Calculated properties

4H-SiC in P63mc, F on C's site next to Ga on Si's site, 4H polytype, charge +1, spin 1/2, on the hexagonal site of Si and the quasi-cubic site of C, about C1 symmetry, nucleus: C with 4 Si at 1.85 to 1.89 Å, 1.85 Å from the atom with the most spin
functional: DD-PBE0 on HSE06 geometries
remark: this charge is never the stable one
carbon-13 contact hyperfine coupling: 3.80 MHz
axial component b of the carbon-13 hyperfine tensor (A∥ = a + 2b): 3.55 MHz
local spin population from Voronoi analysis: 0.036 electrons

ZB AsGa, beryllium at the gallium position paired with oxygen at the arsenic position, charge -1, spin 1/2, about Cs symmetry, nucleus: Ga with 4 As at 2.44 to 2.46 Å, 4.06 Å from the atom with the most spin
functional: HSE06
remark: this charge is never the stable one; the isotropic part lacks core polarization
Fermi contact term for ⁶⁹Ga: 127 MHz
anisotropic part (A∥ − a<sub>iso</sub>)/2 of the ⁶⁹Ga hyperfine interaction: 6.49 MHz

TiI4/(CH3)2NNH2 thermal ALD of TiN (TiI4 dosed first) on N/Ti-terminated TiN(100), doses: 10 Pa for 2 s then 100 Pa for 10 s, with 5 s purges
functional: a mean-field microkinetic model on rev-vdW-DF2 (worse than guessing on published processes)
remark: this model missed its lab check; the model lacks some of a nitride's states, so a lack of growth may be false; rests on which adsorbates are assumed to crowd each other
bottom of the ALD process temperature window, scan of 50–400 °C: 400 °C
upper bound of the ALD temperature window, 50–400 °C scan: 400 °C

NNb in P-6m2, bismuth at the nitrogen position, chemical potentials bounded by the elemental phases or spontaneous vacancy formation, competing compounds not considered
functional: optB86b-vdW on r²SCAN geometries
remark: not checked against measurements
dissolution energy of Bi from bulk Bi (Nb-rich): 9.82 eV
dissolution energy of Bi from bulk Bi (N-rich): 12.49 eV

amorphous 1:2:1 indium-gallium-zinc oxide, O atom (bonded to 2 Ga and 1 Zn; 3.82 Å from the defect) at an O vacancy with two H 2.2 and 4.7 Å away (charge +2; as one H on metal and a hydroxyl; the missing O was bonded to 2 In, 1 Ga and 1 Zn; the metals nearest to the vacant site are Zn at 2.0 Å, Ga at 2.1 Å, In at 2.5 Å, In at 2.9 Å and Ga at 3.2 Å)
functional: r²SCAN
remark: not checked against measurements; a learned potential made the glass; without the cell's charged background, about 0.2 eV higher per unit of positive charge; with the core hole its sign may differ
initial-state ΔBE(O 1s) vs. the O mean in the defect-free film: 0.25 eV
initial-state ΔBE(O 1s) vs. the same atom without the defect: -0.02 eV

polar o-HfO<sub>2</sub> co-doped with cation-site Y (6.25%) and anion-site H (3.12%), relaxed lattice parameters and positions (zero stress), one Hf<sub>30</sub>Y<sub>2</sub>O<sub>62</sub>H<sub>2</sub> SQS, no configurational averaging
functional: HSE06
remark: not checked against measurements
polycrystalline bulk modulus in the Hill approximation: 213 GPa
Hill-averaged shear modulus: 112 GPa

α-cristobalite SiO<sub>2</sub>(101) with a single-silanol density of 4.9 nm⁻², band of the O-H stretch of OH bonded to Si and Y (one mode per cell) at the reacting site before the step Y-O-H* + HfCl4 → Y-O-HfCl3* + HCl (earlier: YCp3 binds at O-H and loses Cp as CpH, then H2O replaces the grafted group's Cp with OH, releasing CpH (twice)), lateral cell size 1.6 nm²
functional: PBEsol
remark: such values missed their lab check in r2SCAN+rVV10; one OH had gained or lost an atom beforehand, which the equation doesn't show
harmonic vibrational frequency: 3727 cm-1

•Si≡(Ge,O,Si) dangling bond near the interface of the HfO<sub>2</sub>/SiO<sub>2</sub>/Si<sub>0.75</sub>Ge<sub>0.25</sub>(001) stack with the Si<sub>0.75</sub>Ge<sub>0.25</sub> strained to Si, 0.6 Å into the Si0.75Ge0.25 from interface 1, the upper (001) face of Si0.75Ge0.25 against SiO2, total charge -1, reaction: Si-H + H in a bond of the channel → bare Si + H2
functional: HISS
remark: one path at one site in one model; the bonds that change differ from those named; only one step of a longer route, starting from an intermediate; the same calculation in HSE06 missed its lab check
energy of the initial state relative to the neutral dangling bond alone, H2 in the gas and an electron at the conduction edge of Si0.75Ge0.25: -0.54 eV
energy of the transition state relative to the neutral dangling bond alone, H2 in the gas and an electron at the conduction edge of Si0.75Ge0.25: 0.93 eV

diamond (Fd-3m) with 1.56% of the C atoms replaced by In (2.8×10²¹ cm⁻³), periodic charge-neutral doping, pristine r2SCAN lattice constants
functional: r²SCAN
average linear lattice strain if the cell were allowed to relax: 1.540 %
lattice strain Δa/a<sub>0</sub> normalised by the number of dopant atoms per unit volume: 5.56 Å³

hydroxylated (-111) surface of monoclinic HfO<sub>2</sub> with 2.3 terminal and 2.3 bridging OH groups per nm², O atom (in C3H8AlO2; bonded to H and Al) of the adsorbed product of the step O-AlMe(OiPr)* + H2O → O-Al(OH)(OiPr)* + CH4 (earlier: AlMe2(OiPr) monomer binds at O-H and loses Me as CH4), surface coverage 0.76 nm⁻²
functional: PBEsol ΔSCF on r²SCAN+rVV10 geometries
remark: not checked against measurements; the product may have lower forms
ΔBE(O 1s) vs. gas-phase H<sub>2</sub>O (reference O bonded to 2 H): -2.94 eV

the aqueous equilibrium [Ge(OH)4] + C6H6O ⇌ [Ge(C6H5O)(OH)3(H2O)], ligand, in any protonation state: phenolate
functional: LC-ωPBE-D3(BJ)/SMD//B3LYP-D4 with no outer waters
remark: not checked against measurements, and ωB97M-V/SMD's mean absolute error on binding constants is 9.3 log units
log10 equilibrium constant (25 °C): -7.7

monoclinic O<sub>2</sub>Zr in P2<sub>1</sub>/c, fluorine at the oxygen position paired with gallium at the zirconium position, net charge -2, at the O lattice position having 3 Zr atoms 2.05 to 2.16 Å away
functional: r²SCAN
remark: such values missed their lab check
O 1s initial-state CLS (binding-energy scale, perfect-crystal reference) of one atom at a distance of 2.3 Å from the defect centre: -0.51 eV
O 1s initial-state CLS (binding-energy scale, perfect-crystal reference) of one atom at a distance of 2.4 Å from the defect centre: -0.61 eV
O 1s initial-state CLS (binding-energy scale, perfect-crystal reference) of one atom at a distance of 2.5 Å from the defect centre: -0.76 eV
O 1s initial-state CLS (binding-energy scale, perfect-crystal reference) of one atom at a distance of 2.9 Å from the defect centre: -0.88 eV
O 1s initial-state CLS (binding-energy scale, perfect-crystal reference) of one atom at a distance of 3.0 Å from the defect centre: -0.65 eV
mean initial-state O 1s binding energy shift of 2 atoms at 3.2 Å from the defect centre, relative to the pristine crystal: -0.23 eV

Me-amd* + BH* formation from BHN(C(CH<sub>3</sub>)(NCH<sub>3</sub>))(CH<sub>3</sub>)* on a (0001)-oriented Co surface, Me-amd: N,N'-dimethylacetamidinate
functional: rev-vdW-DF2
remark: this method missed its lab check
transition-state energy relative to the adsorbed reactant: 0.90 eV

HCOOH on F/Rh(111) at an F precoverage of 9.9 atoms/nm², simulation cell of 1.01 nm² in the surface plane
functional: RPBE//rev-vdW-DF2
remark: the same calculation in rev-vdW-DF2 missed its lab check on clean surfaces
adsorption energy ΔE<sub>ads</sub> (exothermic negative): -0.57 eV

W in Pm-3n, Br trapped at a vacancy, the lowest of the inequivalent W sites
functional: RPBE on rescaled r²SCAN geometries
remark: not checked against measurements
log10 of the vacancy concentration per host atom required to trap 50% of the Br at 100 °C: -101.2
log10 of the vacancy concentration per host atom required to trap 50% of the Br at 400 °C: -56.4
log10 of the vacancy concentration per host atom required to trap 50% of the Br at 800 °C: -35.7

amorphous indium gallium oxide with an atomic In:Ga ratio of 2:1, O atom (bonded to 2 In and 1 Ga; 3.85 Å from the defect) at interstitial H (charge -1; as a hydroxyl; nearest metals Ga at 2.4 Å, In at 2.5 Å, In at 2.7 Å, In at 2.9 Å and In at 3.0 Å)
functional: HSE06 on r²SCAN geometries
remark: such values missed their lab check; a learned potential made the glass; the structure isn't a minimum in HSE06; it may ionize in a larger cell; metals trap two of the electrons, and in HSE06 such forms are almost never as stable as charge +1
oxygen-17 quadrupolar coupling C_Q: 5.06 MHz

3C-SiC (space group F-43m) doped with 1.5×10²¹ cm⁻³ Tl occupying 3.12% of the C sites, regularly spaced neutral dopants, constrained to the pristine r2SCAN cell, no SO coupling
functional: TASK on r²SCAN geometries
remark: not checked against measurements
calculated mean energy of the minority-spin Tl p level in the gap relative to the VBM: 2.01 eV
calculated bottom of the minority-spin Tl p level in the gap above the valence band edge: 1.62 eV
calculated maximum energy of the minority-spin Tl p-derived gap states above the VBM: 2.33 eV
occupation of the minority-spin Tl p level in the band gap: 65 %
minority-spin Tl p gap-level weight on Tl: 32 %

polar orthorhombic (Pca21) Hf<sub>0.75</sub>Zr<sub>0.25</sub>O<sub>2</sub> with Gd on 6.25% of the cation sites and compensating vacancies on 1.56% of the O sites, relaxed lattice parameters and positions (zero stress), one Hf<sub>23</sub>Zr<sub>7</sub>Gd<sub>2</sub>O<sub>63</sub> SQS, no configurational averaging
functional: r²SCAN+rVV10
remark: not checked against measurements
unit-cell parameter a: 5.260 Å
unit-cell parameter b: 5.046 Å
lattice parameter c: 5.085 Å

amorphous In-Ga oxide (In:Ga = 1:1), H atom (of a hydroxyl; nearest O at 0.970 and 2.28 Å; its O has In at 2.16 Å (which has 6 O), In at 2.19 Å (6 O), In at 2.40 Å (4 O)) at interstitial H (charge -1; as a hydroxyl; nearest metals In at 2.5 Å, In at 2.5 Å, In at 2.6 Å, In at 2.8 Å and Ga at 3.0 Å)
functional: HSE06 on r²SCAN geometries
remark: such values missed their lab check, which had only other elements; a learned potential made the glass; metals trap two of the electrons, and in HSE06 such forms are almost never as stable as charge +1; includes a lasting rearrangement of the glass
electric quadrupole coupling constant C_Q of the ²H nucleus: 0.292 MHz
quadrupolar asymmetry parameter η<sub>Q</sub>: 0.01

Ag at the (11-22)[1-100] symmetric tilt boundary in hexagonal close-packed Ru, substituted for Ru, areal solute concentration 4.23 atoms/nm²
functional: r²SCAN
minimum Ag-Ru distance: 2.65 Å
Bader partial charge on the Ag solute: -0.10 e
expansion normal to the boundary relative to the clean boundary: 0.07 Å

HfZrO4 in Pc, C on O's site next to C on O's site, polar orthorhombic phase, Hf and Zr in alternate (001) planes, charge -1, spin 1/2, on the O site with 2 Hf and 2 Zr at a mean 2.19 Å and the O site with 2 Hf and 2 Zr at a mean 2.19 Å, about C1 symmetry, nucleus: O with 2 Hf at 2.12 to 2.23 Å and 2 Zr at 2.17 to 2.24 Å, 2.85 Å from the atom with the most spin
functional: r²SCAN on HSE06 geometries
remark: this charge is never the stable one
C<sub>Q</sub>(¹⁷O): -1.32 MHz
local spin population from Voronoi analysis: 0.011 electrons

initially bare Al(100), after adsorbing 3.1 S per nm², 1.27 nm² cell
functional: r²SCAN+rVV10
remark: a rebuilt layer, which a real surface needn't reach; this method missed its lab check on level shifts
electronic work function: 4.60 eV
modification-induced work function change, ΔΦ: 0.18 eV

reaction Cu(P(CH3)3)Cp(g) + Al(CH3)3(g) → Cu(s) + Al(CH3)2Cp(g) + P(CH3)3(g) + 1/2 C2H4(g) + 1/2 H2(g)
functional: RPBE//rev-vdW-DF2
remark: this method missed its lab check, putting depositions too far uphill
ZPE-uncorrected reaction energy (electronic energies only): 0.05 eV
free energy change of the reaction at 200 °C, 1 bar of each gas: -0.53 eV
free energy change of the reaction at 300 °C, 1 bar of each gas: -0.63 eV
free energy change of the reaction at 400 °C, 1 bar of each gas: -0.73 eV

amorphous indium gallium oxide with an atomic In:Ga ratio of 1:2, In atom (neighbours O at 2.10, 2.19, 2.20, 2.26 and 2.30 Å; H at 1.80 Å; nearest metal Ga at 3.03 Å; 1.8 Å from the defect) at an O vacancy with one H 2.3 Å away (charge -1; as H on metal; the missing O was bonded to 1 In and 3 Ga; the metals nearest to the vacant site are Ga at 1.6 Å, Ga at 1.7 Å, Ga at 2.3 Å, In at 2.7 Å and Ga at 3.3 Å)
functional: LAK ΔSCF on r²SCAN geometries
remark: not checked against measurements; a learned potential made the glass; metals trap two of the electrons, and in HSE06 such forms are almost never as stable as charge +1; without the cell's charged background, about 0.2 eV higher per unit of positive charge
ΔBE(In 3d) relative to the In mean in the defect-free film: -0.43 eV

adsorbate-free (111) surface of CoSi<sub>2</sub> with Si/Co/Si as its top three atomic layers, Cl atom (in Cl3Nb; bonded to Nb) of reacted NbCl5 (split into Cl3Nb (on Co and Si) and 2 × Cl (on Si)), surface coverage 0.91 nm⁻²
functional: PBEsol ΔSCF on r²SCAN+rVV10 geometries
remark: not checked against measurements; other products may be lower
ΔE<sub>B</sub>(Cl 2p3/2) + Φ(adsorbate-free surface), relative to the average over 5 Cl bonded to Nb in gaseous NbCl<sub>5</sub>: -2.87 eV

a single Cl adatom on Zn(0001)
functional: transition-state theory on RPBE with r²SCAN+rVV10's prefactor
remark: the same calculation in r2SCAN+rVV10 missed its lab check on barriers; only a scale, as the barrier is under 3 kT
jump rate per path along the easiest diffusion direction at 25 °C: 2.9e+11 s⁻¹
jump rate per path along the easiest diffusion direction at 100 °C: 4.9e+11 s⁻¹
jump rate per path along the easiest diffusion direction at 250 °C: 9.1e+11 s⁻¹
jump rate per path along the easiest diffusion direction at 400 °C: 1.3e+12 s⁻¹

MgSe<sub>2</sub>Zn in P-4m2, silver interstitial, ordered alloy
functional: r²SCAN+rVV10
shortest Ag–Se separation, defect charge -1: 2.52 Å

bare silicon (100) surface with p(2×2) buckled dimers, reaction Zr(NEtMe)4 → Zr(NEtMe)3* + NEtMe* (dissociative adsorption), periodic cell with a 1.18 nm² cross section
functional: HSE06-D3(BJ)//r²SCAN+rVV10
remark: its k-points omit Γ, so the gap may be too wide
calculated initial band gap E<sub>g</sub> of the thin slab with its surface states: 0.80 eV
position of the slab's highest filled level on the vacuum scale prior to the reaction step: -5.50 eV
vacuum-referenced LUMO level of the slab prior to the reaction: -4.70 eV
calculated HOMO–LUMO gap of the thin slab with adsorbed reaction products (including surface states): 0.93 eV

gas-phase reaction Hf(CH3O)(MeCp)2(CH3) + SiH3NHSiH3 → Hf(N(SiH3)2)(CH3O)(MeCp)2 + CH4, second reactant: a molecular model of an imide bridge; surface modeled: silicon nitride
functional: PBE0-D3(BJ)//ωB97X-D3(BJ)
remark: not checked against measurements
enthalpy barrier at 298 K with respect to the free reactants on the singlet potential energy surface: 63.7 kJ/mol

amorphous Ga-Zn oxide (Ga:Zn = 1:1), O atom (bonded to 1 Ga and 2 Zn; 3.00 Å from the defect) at an O vacancy holding two H (charge 0; as two H on metals; the missing O was bonded to 2 Ga and 1 Zn; nearest metals Ga at 1.8 Å, Zn at 2.0 Å, Zn at 3.0 Å, Zn at 3.1 Å and Ga at 3.2 Å)
functional: LAK on r²SCAN geometries
remark: such values missed their lab check; a learned potential made the glass; includes a lasting rearrangement of the glass
oxygen-17 quadrupolar coupling C_Q: 5.17 MHz

a single Ti adatom on Ta(100)
functional: transition-state theory on r²SCAN+rVV10
remark: this method missed its lab check on barriers
jump rate per path along the easiest diffusion direction at 25 °C: 2.5 s⁻¹
jump rate per path along the easiest diffusion direction at 100 °C: 720 s⁻¹
jump rate per path along the easiest diffusion direction at 250 °C: 450000 s⁻¹
jump rate per path along the easiest diffusion direction at 400 °C: 1.6e+07 s⁻¹

amorphous In-Ga-Zn oxide (In:Ga:Zn = 1:4:1), Ga atom (bonded to 5 O; 3.43 Å from the defect) at an O vacancy holding one H (charge +1; as H on metal; the missing O was bonded to 1 In and 3 Ga; nearest metals Ga at 1.9 Å, Ga at 2.1 Å, Ga at 2.5 Å, In at 2.5 Å and Ga at 3.2 Å)
functional: LAK on r²SCAN geometries
remark: such values missed their lab check; a learned potential made the glass; the sign means little, as η is near 1
gallium-71 quadrupolar coupling C_Q: 12.2 MHz